hybrid DFT (HSE06) gives Pd<sub>3</sub>K<sub>3</sub>Rb<sub>3</sub>SiC<sub>5</sub> (P31m) (close pair) a unit-cell edge length a of 9.307 angstrom, a unit-cell edge length c of 11.22 angstrom and a closest separation of the Si atom pair of 1.997 angstrom.
MACE-MPA-0 (machine-learned potential) gives a neutral manganese-on-cobalt antisite in Al<sub>2</sub>Ni<sub>2</sub>PtCoMn<sub>2</sub> (P-4m2) (32-atom cell, from the pure elements) a defect formation enthalpy ΔH<sub>f</sub> of 0.67 eV.
DFT-PBEsol predicts that a neutral interstitial oxygen atom in AgScSrSeTe<sub>2</sub> (Cmcm) (36-atom cell, from the pure elements) has a defect formation enthalpy ΔH<sub>f</sub> of -1.80 eV.
optPBE-vdW predicts that cesium copper sulfide (CsCuS) (Cmcm) has a conduction-band effective mass of 0.45 m_0.
DFT (r2SCAN) predicts that Ga<sub>2</sub>InSc<sub>6</sub>Al<sub>3</sub>N<sub>12</sub> (P-1) has a hole effective mass m<sub>h</sub>* harmonically averaged over directions of 0.651 m_0 and a ΔE<sub>mix</sub> vs. P2/m AlSc<sub>2</sub>InN<sub>4</sub> and P2/m AlSc<sub>2</sub>GaN<sub>4</sub> of 7.138 meV/atom.
N12-SX predicts that a (100) slab of sodium beryllium phosphide (NaBeP) (P4/nmm) (7.5 Å film) has a calculated lowest direct bandgap of 1.968 eV.
hybrid DFT (HSE06) gives a (311) slab of cubic CaF<sub>2</sub> (8.2 Å film) a CBM depth below vacuum of 1.20 eV.
DFT (r2SCAN) predicts that a neutral Pt-on-Zr antisite in Zr2V3Pt (P63/mmc) (36-atom cell) has a mean outward relaxation of the nearest neighbours around the defect of -0.026 angstrom and a max. displacement of host atoms of 0.076 angstrom.